Simulation summary

lanthanum platinum indium silicide La2Pt4InSi3 in P-4m2, (001)-plane biaxial strain: +2%, cell clamped out of plane by MACE-MPA-0 (machine-learned potential) → energy relative to the unstrained cell 11.04 meV/atom, mean in-plane stress, positive in tension 4.290 GPa
Ag2GeS2Te in Imm2, +4.5% shear strain between [001] and [100] by DFT (r2SCAN) → energy relative to the unstrained cell 2.711 meV/atom, shear stress 0.765 GPa
ruthenium tungsten molybdenum oxide RuWMoO8 in Cm, ε_biax = -1.5% in the (100) plane by DFT (PBEsol) (remark: doubtful) → energy relative to the unstrained cell 9.565 meV/atom
manganese gallium germanide Mn4GaGe3 in R3, ε_biax = +1.2% in the (10-10) plane by MACE-MPA-0 (machine-learned potential) → energy relative to the unstrained cell 2.623 meV/atom, mean in-plane stress, positive in tension 2.515 GPa
wolframite-type MoMnO4, ε_biax = -2.25% in the (001) plane by MACE-MPA-0 (machine-learned potential) → energy relative to the unstrained cell 7.441 meV/atom, mean in-plane stress, positive in tension -4.547 GPa
elpasolite ScNaCs2Cl6, ε_biax = -1% in the (001) plane by DFT (PBEsol) → energy relative to the unstrained cell 0.910 meV/atom, mean in-plane stress, positive in tension -0.530 GPa
C4H4GaI3N2 in P-1, ε_biax = -1.2% in the (010) plane by rVV10 → energy relative to the unstrained cell 0.471 meV/atom, mean in-plane stress, positive in tension -0.343 GPa
HgTe in F-43m, -3% biaxial strain in the (110) plane by DFT (r2SCAN) → energy relative to the unstrained cell 13.01 meV/atom, mean in-plane stress, positive in tension -1.964 GPa
V2TiSi2C5 in P3m1, -0.5% biaxial strain in the (0001) plane by DFT (r2SCAN) → energy relative to the unstrained cell 0.798 meV/atom, mean in-plane stress, positive in tension -2.132 GPa
Cd3HgSe2Te2 in R3m, (10-10)-plane biaxial strain: -3%, cell clamped out of plane by DFT (r2SCAN) → energy relative to the unstrained cell 20.65 meV/atom, mean in-plane stress, positive in tension -3.463 GPa
Zn3HgSSe3 in Cm, ε_biax = +1.2% in the (001) plane by PET-OMat-S (machine-learned potential) → energy relative to the unstrained cell 1.744 meV/atom, mean in-plane stress, positive in tension 0.946 GPa
Fe-Pt-Ni compound Fe4PtNi in P6/mmm, ε_biax = +2% in the (0001) plane by r²SCAN+rVV10 (remark: doubtful) → energy relative to the unstrained cell 12.62 meV/atom, mean in-plane stress, positive in tension 7.925 GPa
Y-Au-Ga-Al compound YAu2GaAl in P4/nmm, ε_biax = -1.6% in the (001) plane by PET-MAD-S 1.6 (machine-learned potential) → energy relative to the unstrained cell 3.424 meV/atom, mean in-plane stress, positive in tension -1.778 GPa
UPdSb2 in P4/nmm, +1% biaxial strain in the (001) plane by SevenNet-l3i5 (machine-learned potential) → energy relative to the unstrained cell 1.351 meV/atom, mean in-plane stress, positive in tension 0.928 GPa
NaLa2TaO6 in P21/c, +4.5% shear strain between [010] and [001] by DFT (r2SCAN) → energy relative to the unstrained cell 5.881 meV/atom, shear stress 3.019 GPa
Mo-Ru-Ir-Pt compound Mo3RuIrPt in Amm2, -2.4% [001] uniaxial strain by PET-OMat-S (machine-learned potential) → energy relative to the unstrained cell 6.896 meV/atom, uniaxial stress, positive in tension -6.152 GPa
Cd3SnSeTe3 in Amm2, [100]–[010] shear strain: +3% by PET-OMat-S (machine-learned potential) → energy relative to the unstrained cell 0.957 meV/atom, shear stress 0.297 GPa
Ga2In5PSb6 in R3m, ε_biax = -2% in the (0001) plane by DFT (r2SCAN) → energy relative to the unstrained cell 8.590 meV/atom, mean in-plane stress, positive in tension -2.192 GPa
Ga2In2SSe3 in Pm, ε_biax = -3.6% in the (001) plane by PET-OMAD-S+D3(BJ) (machine-learned potential) → energy relative to the unstrained cell 21.35 meV/atom, mean in-plane stress, positive in tension -4.174 GPa
Fe-Co-Pd-Ni compound FeCoPdNi in P2/m, (001)-plane biaxial strain: +1%, cell clamped out of plane by CHGNet 0.3.0 (machine-learned potential) → energy relative to the unstrained cell 2.638 meV/atom, mean in-plane stress, positive in tension 3.340 GPa
V-Ni compound VNi5 in Cmmm, +3% uniaxial deformation along [001], cell otherwise fixed by SevenNet-0 (machine-learned potential) → energy relative to the unstrained cell 7.567 meV/atom, uniaxial stress, positive in tension 7.242 GPa
barium calcium oxide BaCa5O6 in C2/m, ε_biax = +3% in the (001) plane by DFT (PBEsol) → energy relative to the unstrained cell 15.84 meV/atom, mean in-plane stress, positive in tension 5.708 GPa
Ta4Mo3 in I4/mmm, -2% uniaxial strain along [100] by EAM (force field) → energy relative to the unstrained cell 3.916 meV/atom, uniaxial stress, positive in tension -3.699 GPa
Zn2LaBiO6 in R-3, +5.4% shear strain between [11-20] and [1-100] by PET-OMat-S (machine-learned potential) → energy relative to the unstrained cell 6.318 meV/atom, shear stress 2.684 GPa